1. InGaZnO4 (amorphous, quench rate = 270 K/ps), O atom (bonded to 1 In, 1 Ga and 1 Zn at 1.92 to 2.07 Å), melt-quench model no. 7, without defects: r²SCAN with semicore states (remark: such values missed their lab check; a learned potential made the glass; the sign means little, as η is near 1) ¹⁷O C_Q -5.65 MHz